Computed values

Task: estimate the DFT (PBEsol) result for GaAlSTeSe (space group P1) (-1.5% biaxial strain in the (100) plane, other dimensions held).
Answer: strong-absorption onset (α = 10 μm⁻¹) 2.411 eV, optical reflectance for 589 nm light 30.97 %, n(589 nm) 3.505, k (589 nm) 0.124, n(193 nm) 1.650 and k (193 nm) 2.368

Q: What does r2SCAN meta-GGA give for ZrSnSi2O8 (space group I-4) (+3% biaxial strain in the (001) plane)?
A: The strong-absorption onset (α = 10 μm⁻¹) is 4.006 eV, the optical reflectance for 589 nm light is 12.47 %, the n(589 nm) is 2.092, the k (589 nm) is 0.000, the n(193 nm) is 2.341 and the k (193 nm) is 0.440.

Q: What does HSE06 hybrid DFT give for rhombohedral Fe1 La2 O6 Rh1 (space group R-3)?
A: The strong-absorption onset (α = 10 μm⁻¹) is 2.670 eV, the optical reflectance for 589 nm light is 21.70 %, the n(589 nm) is 2.744, the k (589 nm) is 0.000, the n(193 nm) is 2.043 and the k (193 nm) is 0.816.

Q: What does r2SCAN meta-GGA give for Ag2MnSeO6 (space group R3) (on the lattice of Ag2MnTeO6)?
A: The strong-absorption onset (α = 10 μm⁻¹) is 1.673 eV, the optical reflectance for 589 nm light is 29.69 %, the n(589 nm) is 2.936, the k (589 nm) is 1.100, the n(193 nm) is 1.671 and the k (193 nm) is 0.846.

Task: estimate the r2SCAN meta-GGA result for triclinic Ga2 S2 Se1 Te1 Zn1 (space group P1) (uniaxial ε_[001] = +1.6%, ε_⊥ = 0).
Answer: strong-absorption onset (α = 10 μm⁻¹) 2.756 eV, optical reflectance for 589 nm light 25.40 %, n(589 nm) 3.031, k (589 nm) 0.050, n(193 nm) 2.164 and k (193 nm) 2.127

Task: estimate the HSE06 hybrid DFT result for monoclinic B1 Cu1 S1 Se1 (space group Cc) (+0.8% (100) biaxial strain).
Answer: strong-absorption onset (α = 10 μm⁻¹) 3.856 eV, optical reflectance for 589 nm light 21.81 %, n(589 nm) 2.752, k (589 nm) 0.000, n(193 nm) 2.333 and k (193 nm) 1.771

Q: What does HSE06 hybrid DFT give for monoclinic Cd1 Nb2 O6 (space group C2/m)?
A: The strong-absorption onset (α = 10 μm⁻¹) is 5.497 eV, the optical reflectance for 589 nm light is 12.82 %, the n(589 nm) is 2.115, the k (589 nm) is 0.000, the n(193 nm) is 2.821 and the k (193 nm) is 1.344.

Task: estimate the DFT (PBEsol) result for zincblende MgSe.
Answer: strong-absorption onset (α = 10 μm⁻¹) 3.814 eV, optical reflectance for 589 nm light 17.65 %, n(589 nm) 2.449, k (589 nm) 0.000, n(193 nm) 2.401 and k (193 nm) 1.490
Measurements on MgSe (phase not stated) find a refractive index of 2.44 (at 589 nm).

Task: estimate the DFT-LDA result for orthorhombic Pb1 S1 (space group Cmcm).
Answer: strong-absorption onset (α = 10 μm⁻¹) 1.572 eV, optical reflectance for 589 nm light 47.37 %, n(589 nm) 5.034, n(193 nm) 0.859 and k (193 nm) 1.914
As measured, Pb1 S1 (Fm-3m) has a refractive index of 4.2.

Q: What does PBE0 give for wurtz-stannite Ag2CdGeS4?
A: The strong-absorption onset (α = 10 μm⁻¹) is 3.805 eV, the optical reflectance for 589 nm light is 17.39 %, the n(589 nm) is 2.430, the k (589 nm) is 0.000, the n(193 nm) is 2.493 and the k (193 nm) is 1.245.

Task: estimate the mBJ result for orthorhombic Cl3 O1 P1 (space group Pmn2_1).
Answer: strong-absorption onset (α = 10 μm⁻¹) 7.173 eV, optical reflectance for 589 nm light 4.038 %, n(589 nm) 1.503, k (589 nm) 0.000, n(193 nm) 1.669 and k (193 nm) 0.077

Task: estimate the mBJ result for SnGe3Se3Te (space group Amm2) (+1% biaxial strain in the (100) plane).
Answer: strong-absorption onset (α = 10 μm⁻¹) 1.050 eV, optical reflectance for 589 nm light 63.85 %, n(589 nm) 5.086, k (589 nm) 4.387, n(193 nm) 1.194 and k (193 nm) 1.971